reactant complex of the gas-phase ligand exchange Ti(CH3CH(CH3)O)4 + Al(CH3)3 → Ti(CH3CH(CH3)O)3(CH3) + Al(CH3CH(CH3)O)(CH3)2, singlet by ωB97X-D3(BJ) => S<sub>rel</sub> (298 K, 1 bar, separated reactants as zero) -192.2 J/(mol K), q<sub>Hirshfeld</sub> (first reactant fragment) 0.28 e
gaseous Hf(OMe)4(OMe2)⁺, doublet, rearranged, cation of: (dimethyl ether)tetramethoxohafnium by ωB97X-D3(BJ) => shortest d(Hf–O) 1.911 Å
reaction Al(iPr-amd)(CH3)2* → Al(iPr-amd)(CH3)* + CH3* on Al-terminated NiAl(100), iPr-amd: N,N'-diisopropylacetamidinate by RPBE//rev-vdW-DF2 (remark: this method puts whole depositions too far uphill) => reaction energy with each species adsorbed separately -1.03 eV
elementary step Al(N(CH<sub>3</sub>)<sub>2</sub>)2Cl* → Al(N(CH<sub>3</sub>)<sub>2</sub>)2* + Cl* over the Al–Ru-terminated (110) surface of RuAl by r2SCAN+rVV10//rev-vdW-DF2 (remark: this method puts whole depositions too far uphill; the slab's lower magnetic state isn't used) => reaction energy with each species adsorbed separately 0.46 eV
boundary diffusion of the substitutional-Si/Rh-site-vacancy pair along the Σ3 (112) symmetric tilt boundary with [1-10] tilt axis in CsCl-type RhAl by DFT (PBEsol) (remark: not checked against measurements; the defect's lowest form includes an antisite, and might come apart; a path might leave an antisite behind) => energy barrier to migration along [1-10] 3.57 eV, energy barrier to migration along [11-1] 3.74 eV, minimum migration barrier over directions, relative to the bulk value 0.12 eV, migration barrier in the easiest direction minus the bulk's, plus the segregation energy -1.50 eV
aqueous-phase acidic Si–Cl hydrolysis with H<sub>3</sub>O⁺ in a Si(SiH<sub>3</sub>)<sub>3</sub>–Cl cluster representing silicon after halogen etching, 2 further explicit waters, etchant at 1 mol/L, associative path by ωB97M-V/SMD//B3LYP-D4 (remark: this method missed its lab check; probably too high, as the hydronium must stay beside the bond) => free energy of the pre-reaction complex with respect to the isolated reactants at 25 °C 35.0 kJ/mol, ΔG(separated reactants → intermediate adduct) at 25 °C 71.2 kJ/mol, Gibbs free energy change from the separated reactants to the product complex at 25 °C 73.6 kJ/mol
the reaction AlH2(dmap)* → AlH2* + dmap* on Al/Cu-terminated θ-CuAl2(101), dmap: 1-dimethylamino-2-propoxide by RPBE//rev-vdW-DF2 (remark: the barrier may be far too high, as the path may not begin at the reactant's lowest pose; DFT didn't follow the whole path) => transition-state energy referenced to the vapour-phase reactant 0.37 eV
polar orthorhombic (Pca21) Hf0.5Zr0.5O2 with La on 3.12% of the cation sites and P on 3.12% of the cation sites, stress-free, one quasi-random Hf15Zr15LaPO64 cell by r2SCAN meta-GGA (remark: not checked against measurements) => calculated band-gap energy (counting any defect levels) 4.29 eV
monoclinic gallia, aluminum-for-gallium substitution complexed with the oxygen vacancy (Al<sub>Ga</sub>–V<sub>O</sub>), on the Ga site with 6 O neighbours at a mean 2.00 Å and the O site with 3 Ga neighbours at a mean 1.87 Å, net spin 1 μB at charge +1 and 0 μB at charge 0, in a metastable form at charge +1 by HISS (remark: one charge is never the lowest (negative U); the pair isn't bound at some charges; the host also self-traps holes; such barriers missed their lab check, and real ones can be far lower) => E<sub>b</sub>,p (classical, CC diagram, q = 0 before capture) 0.39 eV, hole capture barrier from Marcus theory (initial charge state 0) 0.23 eV
amorphous In-Zn oxide (In:Zn = 1:3), O atom (bonded to 2 In and 2 Zn; 3.86 Å from the defect) at an O vacancy (charge +2; the missing O was bonded to 1 In and 3 Zn; nearest metals Zn at 2.1 Å, Zn at 2.1 Å, In at 2.5 Å, Zn at 2.8 Å and In at 3.3 Å) by HSE06 on r2SCAN geometries (remark: such values missed their lab check; a learned potential made the glass) => ¹⁷O quadrupole coupling C_Q (eQV_zz/h) 0.87 MHz
cubic niobium(IV) carbide in Fm-3m, gallium diffusion by exchange with a vacancy, on Nb's site, paired with a vacancy of Nb by optB86b-vdW on r2SCAN geometries (remark: not checked against measurements) => impurity–vacancy binding energy (positive if attractive) -0.01 eV
hydroxylated α-Al<sub>2</sub>O<sub>3</sub>(0001) slab carrying 15.3 bridging OH groups per square nanometer of surface, O atom (in CH3AlClO3; bonded to H and O; accepting an H bond from O, donating an H bond to Cl) of the adsorbed product of the step O-AlMeCl* + O3 → O-AlCl(CH2-OOOH)* (earlier: AlMe2Cl monomer binds at O-H and loses Me as CH4), coverage 0.73 per nm² by PBEsol ΔSCF on r2SCAN+rVV10 geometries (remark: not checked against measurements; the product may have lower forms; less sure, as electrons probably drifted into a level that the hole pulls down) => O 1s binding energy shift relative to O bonded to O in gas-phase O<sub>3</sub> -4.65 eV
germanium-doped InAlP<sub>2</sub> (P-4m2) containing 3.4×10²⁰ cm⁻³ of substitutional Ge_Al (3.12% of that sublattice), ordered alloy, periodic array of neutral dopants, at the undoped r2SCAN lattice, no spin-orbit coupling by TASK on r2SCAN geometries (remark: not checked against measurements; other states lie between the host-like edges; the band edge that is followed isn't the host's outermost in this method) => calculated doping-induced change in the separation of the host-like conduction and valence band edges -0.004 eV
AlN(10-10) surface with each top-layer Al capped by one OH and each top-layer N by one H, band of the Al-O stretch of OH bonded to Al and Hf (one mode per cell) at the reacting site after the step O-H* + Hf(NMe2)4 → O-Hf(NMe2)3* + HNMe2, 0.9 nm² cell by rev-vdW-DF2 (remark: the product may have lower forms) => d<sub>avg</sub> of the bonds involved in the stretching mode 1.770 Å
gaseous Si(iPr)3, name: triisopropylsilicon by G0W0@ωB97X-D3(BJ)//ωB97X-D3(BJ) (remark: not checked against measurements) => BE of occupied level 7 (levels counted from the highest, degeneracies grouped) 13.6 eV, BE of occupied level 8 (levels counted from the highest, degeneracies grouped) 13.9 eV, BE of occupied level 9 (levels counted from the highest, degeneracies grouped) 14.1 eV, BE of occupied level 10 (levels counted from the highest, degeneracies grouped) 14.8 eV, BE of occupied level 11 (levels counted from the highest, degeneracies grouped) 15.4 eV, BE of occupied level 12 (levels counted from the highest, degeneracies grouped) 15.8 eV
Ni(iPr-amd)2 adsorbed on Ni/Si-terminated NiSi(111) precovered with 3.9 CH3 per nm², 1.54 nm² cell, iPr-amd: N,N'-diisopropylacetamidinate by rev-vdW-DF2 (remark: an adsorbed state may be short-lived) => longest C-C bond length in the adsorbate 1.54 Å, longest intra-adsorbate Ni-N bond length 1.96 Å, longest intra-adsorbate C-N bond length 1.46 Å
zinc monoselenide, aluminum-for-zinc substitution complexed with an indium-for-zinc substitution (Al<sub>Zn</sub>–In<sub>Zn</sub>), charge 0, Cs symmetry, local vibrational mode: the highest of 3, mainly a stretch of Se-Al by r2SCAN meta-GGA => vibrational frequency in the harmonic approximation 338 cm⁻¹, harmonic mode frequency ω (64-site supercell, Brillouin zone sampled at one point) 354 cm⁻¹
bixbyite In<sub>2</sub>O<sub>3</sub>(001) capped with amorphous Al<sub>2</sub>O<sub>3</sub>, O atom (bonded to 2 Al at 1.84 to 1.96 Å and 1 In at 2.21 Å; 2.0 Å from the defect's centre; 0.5 Å into the amorphous Al2O3 from the interface) at an O vacancy (charge 0; 0.1 Å into the amorphous Al2O3 from the interface) in a stack by HSE06 ΔSCF (remark: atoms' shifts narrowly missed their lab check; one small model of the interface; includes a wider rearrangement of the stack; includes this model's interface dipole) => core-level O 1s binding-energy shift (relative to the mean line inside the bixbyite In2O3 without the defect) 0.74 eV
zinc-blende GaP in F-43m, Mg on Ga's site next to a vacancy of P, charge +1, spin 1/2, about C3v symmetry, nucleus: P with 4 Ga at 2.36 Å, 5.77 Å from the atom with the most spin, mean of 6 alike by r2SCAN on HSE06 geometries (remark: this charge is never the stable one) => N↑ − N↓ in the atom's Voronoi cell 0.005 electrons
amorphous LaAlO<sub>3</sub> network, one Ne atom, at one cell's bottleneck, in a ring of 2 Al, 2 La and 4 O atoms, centred 1.15 Å from the nearest atom of the undisturbed glass, closest contact Ne to O 2.33 Å by r2SCAN+rVV10 (remark: not checked against measurements; a learned potential made the glass; bonds of the glass change; the top is approximate, as no saddle converged) => energy barrier for permeation from the gas phase to the highest saddle point on the most favourable path through the glass 1.80 eV, diffusion barrier (highest point on the lowest-barrier path through the glass, relative to the lowest-energy site) 1.46 eV, zero-point vibrational energy correction to the permeation barrier height 0.04 eV
reaction Sc(acac)3* → Sc(CH3C(O)CHC(CH2)O)(acac)2* + H* on Al/Sc-terminated Al3Sc(111) precovered with 3.4 C2H5 per nm², 2.03 nm² cell, acac: acetylacetonate by harmonic transition-state theory on rev-vdW-DF2 (remark: this method missed its lab check on clean surfaces' barriers; any barrier to entering the layer is left out; may be too fast, as any rise to the separated fragments isn't counted) => log10 of the reactive uptake coefficient at 300 °C, excluding site blocking by the layer -4.9
3C-SiC in F-43m, Zn on Si's site, net spin 3 μB at charge +1 and 2 μB at charge 0 by HSE06 hybrid DFT (remark: the carrier changes its orbital on the way; from an extrapolated curve; such barriers missed their lab check, and real ones can be far lower) => E<sub>b</sub>,n (classical, CC diagram, q = +1 before capture) 1.74 eV, E<sub>b</sub>,p (classical, CC diagram, q = 0 before capture) 0.00 eV
layered hexagonal Al<sub>0.67</sub>Sc<sub>0.33</sub>N (layers constrained to be planar) co-doped with 4.17% Zn on the cation sublattice and 4.17% O on the anion sublattice, stress-free, one quasi-random Al30Sc16Zn2N46O2 cell by DFT-LDA (remark: not checked against measurements) => lattice constant a 3.406 Å, unit-cell dimension along the c axis 4.257 Å
rhombohedral IGZO in R3m, potassium-for-indium substitution (K<sub>In</sub>), ordered model, charge -2, no free-carrier scattering, 1e20 defects/cm³ by HSE06 (partly with r2SCAN force constants) + T-matrix and Boltzmann transport (remark: the same calculation in r2SCAN missed its lab check on dopants that give free carriers; the real, disordered material conducts heat much less well) => average phonon-defect relaxation rate 1/τ at 0.5 THz, mass mismatch only 0.0064 ns⁻¹, average phonon-defect relaxation rate 1/τ at 1 THz, mass mismatch only 0.097 ns⁻¹, average phonon-defect relaxation rate 1/τ at 1.5 THz, mass mismatch only 0.50 ns⁻¹, average phonon-defect relaxation rate 1/τ at 2 THz, mass mismatch only 1.1 ns⁻¹, average phonon-defect relaxation rate 1/τ at 3 THz, mass mismatch only 11 ns⁻¹, average phonon-defect relaxation rate 1/τ at 4 THz, mass mismatch only 20 ns⁻¹